Calculated properties

formula & case & theory & remark & result \\
\hline
the aqueous cleavage of the Si-H bond of Si(SiH3)3-H (a cluster model of silicon) by water & 3 further explicit waters, in pure water, associative path & DLPNO-CCSD(T)/CBS//B3LYP-D4 plus ωB97M-V/SMD solvation & this method missed its lab check; in ωB97M-V/SMD it lies below a neighboring minimum, so is no barrier from that side & Gibbs energy of the first transition state relative to the separated reactants (Si-O forms and 2 H transfers, 25 °C) 140.5 kJ/mol \\
Cu_3 cluster supported on bare rutile TiO$_2$(110) & most stable structure located, not reacted with the substrate & r2SCAN+rVV10 & this method missed its lab check; depends on the slab's thickness & binding energy per atom against isolated adatoms (positive if bound) 0.53 eV; energy to detach one atom as an isolated adatom 0.66 eV; energy per atom relative to the bulk metal 1.51 eV; binding energy per atom against free atoms (positive if bound) 2.63 eV \\
electron-attachment-induced fragmentation of vapor-phase CoH$_2$Cl into CoH$_2$⁻ and neutral Cl & - & ωB97M-V//ωB97X-D3(BJ) & not checked against measurements; unsure, as CCSD(T) disagrees; a ground state's spin is unsure; a species has a lower, rearranged form & thermochemical threshold energy at 0 K 0.81 eV \\
surface decomposition of CHCHC* to CHCC* + H* on the Al termination of Al$_3$Ti(110) & - & optB88-vdW//rev-vdW-DF2 & the same calculation in rev-vdW-DF2 missed its lab check; the surface itself rearranges; the saddle is mainly another motion than the bond's breaking & activation barrier from the adsorbed reactant 1.21 eV \\
a-InGaZnO$_4$ & O atom (bonded to 1 In and 3 Ga; 3.15 Å from the defect) at an O vacancy (charge 0; the missing O was bonded to 2 Ga and 1 Zn; nearest metals Ga at 1.6 Å, Zn at 1.6 Å, Ga at 1.7 Å, Zn at 3.1 Å and In at 3.3 Å) & LAK on r2SCAN geometries & such values missed their lab check; a learned potential made the glass & quadrupole coupling C_Q of ¹⁷O 2.85 MHz \\
gaseous Fe(acnac)3 & acnac: 4-methylamino-3-penten-2-onato & ωB97M-V//PBE0-D3(BJ) & a ground state's spin is unsure & ground-state spin multiplicity 2 \\
wurtzite GaN with La on 8.33% of the cation sites & (0001) film at 0% biaxial strain, one quasi-random Ga44La4N48 cell, lowest unconstrained path found for polarization reversal in 48 formula units & HSE06 on r2SCAN+rVV10 geometries & not checked against measurements & switching barrier 79.6 meV per formula unit \\
hydrogen-terminated Si(001)-2×1 surface & reaction Cl(g) + H* → HCl(g) (abstraction by a radical) at a surface Si atom, surface cell area 2.36 nm² & HSE06-D3(BJ)//r2SCAN+rVV10 with a ωB97M-V cluster correction & r2SCAN+rVV10 missed its lab check on barriers; no saddle was found; the barrier from the intact adsorbed state is unknown; the path is probably at a poor site & overall barrier (largest rise from any state to a later one, desorption included) 0.17 eV \\
H-terminated InN(0001) apart from the reaction site & reaction H2(g) + CH3* → H* + CH4(g) (exchange with a surface group; the molecule's H atom bonds to the surface group's C atom, and the rest of the molecule stays on the surface) at a surface In atom, θ(H) = 3/4, H adsorbed on a neighbouring In atom, in-plane cell area 1.30 nm² & RPBE//r2SCAN+rVV10 & not checked against measurements & adsorption energy before reaction (negative if bound) 0.03 eV; reaction energy (from the separated reactants to the separated products) -0.42 eV; reaction energy (from the separated reactants to the adsorbed products, before desorption) -0.30 eV; desorption energy of the gaseous product -0.12 eV \\
dehydrated a-SiO$_2$ surface carrying free OH groups (1.4 per nm²) alongside strained, exposed Si atoms & O atom (in C2H5O; bonded to C, and to Si of the surface) of reacted Si(OEt)4 (split into C6H15O3Si (on O) and C2H5O (on Si)), at a coverage of 0.69/nm² & HSE06 ΔSCF on r2SCAN+rVV10 geometries & its lab check passed, but had no case like this; one small patch, and a learned potential made the glass; the surface is metastable, as it has a lower form; other products may be lower & core-level O 1s binding energy (from the vacuum level of the adsorbate-free surface, calibrated to one measured line) 537.80 eV; core-level O 1s binding-energy shift (relative to the substrate's own line) -0.36 eV \\
a Si dangling bond (backed by three Si) near the interface of Al2O3 on Si(001) & 0.5 Å into the Si from interface 2, the lower (001) face of Si against Al2O3, total charge 0, reaction: Si-H → bare Si + H in a nearby bond & DFT-r2SCAN & one path at one site in one model; the same calculation in HSE06 missed its lab check & forward barrier 2.33 eV; reverse barrier 0.69 eV; reaction energy (final less initial state) 1.64 eV \\
gas-phase dissociative ionization e⁻ + NiF(dmap) → Ni(dmap) + F⁺ + 2 e⁻ & dmap: 1-dimethylamino-2-propoxo & PBE0-D3(BJ)//ωB97X-D3(BJ) & not checked against measurements & thermochemical threshold energy at 0 K 22.70 eV \\
gas-phase ion-pair formation e⁻ + InMe2(OMe) → InMe(OMe)⁺ + CH3⁻ + e⁻ & - & PBE0-D3(BJ)//ωB97X-D3(BJ) & not checked against measurements & thermochemical threshold energy at 0 K 9.18 eV \\
gas-phase dissociative attachment (e + ZrF(OH)$_2$ → OH⁻ + ZrF(OH)) & - & CCSD(T)//ωB97X-D3(BJ) & not checked against measurements; a ground state's spin is unsure & thermochemical threshold energy at 0 K 4.03 eV \\
O vacancy near the interface of SiO2 on Si(001) under 1.5% biaxial tension & d = 2.7 Å from interface 1 into a-SiO$_2$, local coordination 2 × Si & DFT-HSE06 & one site in one model; shallow levels aren't counted & stable charge across the gap of Si 0.00 e \\
hydroxylated α-Al$_2$O$_3$(0001) slab carrying 15.3 bridging OH groups per square nanometer of surface & surface O atom (bonded to H and 2 Al, and to Hf of the adsorbate; donating an H bond to O; 0.1 Å above the adsorbate-free surface's top heavy atom; one of 2 alike) beside the adsorbed product of the step O-H* + Hf(OtBu)4 → O-Hf(OtBu)3* + tBuOH, at a coverage of 0.73/nm² & r2SCAN ΔSCF on r2SCAN+rVV10 geometries & its lab check passed, but had no case like this; the product may have lower forms & core-level O 1s binding energy (from the vacuum level of the adsorbate-free surface, calibrated to one measured line) 535.82 eV; core-level O 1s binding-energy shift (relative to the substrate's own line) 1.58 eV; initial-state part of the O 1s shift (relative to the substrate's own line) 1.14 eV; final-state (screening) part of the O 1s shift (relative to the substrate's own line) 0.44 eV \\